DFT results

Formula & Symmetry & System & Functional & Result \\
\hline
NbV$_2$Ir intermetallic & Ama2, orthorhombic & recoil-free γ-ray resonance absorption by iridium-193 & DFT-r2SCAN & Ir Mössbauer isomer shift with respect to iridium metal 2.10 mm/s \\
CrIr$_2$Zn intermetallic & P4/mmm, tetragonal & - & DFT-r2SCAN & ΔE$_f$ -0.25 eV/atom \\
ThRhSn intermetallic & P$\bar{6}$2m, hexagonal & - & DFT-r2SCAN & compression modulus 129 GPa \\
Sc12Ni6Pd & Im-3 & - & DFT-r2SCAN & mean Bader atomic volume of scandium 13.9 Å^3; mean Bader atomic volume of nickel 23.8 Å^3; mean Bader atomic volume of palladium 38.1 Å^3 \\
KZn(BH4)Cl2 & P21/m & - & DFT-r2SCAN & slope of E$_g$ versus pressure 87.7 meV/GPa; theoretical volume deformation potential of the band gap a$_V$ -0.80 eV; theoretical volume deformation potential of the minimum direct band gap -0.86 eV; bulk modulus under hydrostatic loading 9.2 GPa \\
Ti$_4$NbIr intermetallic & C2/m, monoclinic & - & DFT-r2SCAN & normalized volume derivative of the magnetic moment, (V/M)(dM/dV) 4.82; bulk modulus under hydrostatic loading 156 GPa \\
potassium radium tantalum sulfide (KRaTaS$_4$) & P2$_1$/m, monoclinic & - & DFT-HSE06 & theoretical minimum direct energy gap 3.56 eV; theoretical energy gap including spin-orbit interaction 3.54 eV; theoretical smallest same-k valence-to-conduction gap with SOC 3.56 eV \\
BaSr$_2$Ga intermetallic & P4/mmm, tetragonal & - & DFT-r2SCAN & electronic density of states at the Fermi level N(E$_F$) 0.59 per eV per atom \\
copper palladium telluride (CuPdTe$_4$) & P2/m, monoclinic & - & r2SCAN+rVV10 & colour parameter L* 80; CIE 1976 a* coordinate 1; b* (CIELAB color) 2; chroma in the CIE L*a*b* colour space 2 \\
TiVFe2 & Fm-3m & - & DFT-r2SCAN & magnetization 0.28 T; electron spin polarisation at ε$_F$ 2 % \\
yttrium magnesium carbide (Y$_3$MgC) & Pm$\bar{3}$m, cubic & - & DFT-r2SCAN & closest Y–C contact distance 2.49 angstrom; closest Y–Mg contact distance 3.53 angstrom \\
HfMn$_2$Pt$_8$ intermetallic & C2/m, monoclinic & - & DFT-r2SCAN & abs(m$_{spin}$) on Mn (SOC) 4.01 μB \\
CeRb$_2$CsCl$_6$ & P2$_1$/c & - & r2SCAN+U & convex hull distance ΔE$_{hull}$ 28 meV per atom; crystallographic density D$_x$ 2.91 g/cm³ \\
silver chromium titanium sulfide (AgCrTiS$_4$) & P1, triclinic & - & DFT-r2SCAN & atomic volume 19.6 Å³ per atom \\
Ca$_3$Au$_7$Sn$_3$ intermetallic & P6$_3$/m, hexagonal & - & DFT-r2SCAN & electronic density of states at the Fermi level N(E$_F$) 0.42 per eV per atom \\
Sc$_3$Pt$_3$Zn intermetallic & Cmcm, orthorhombic & - & DFT-r2SCAN & atomic volume 18.4 Å³ per atom \\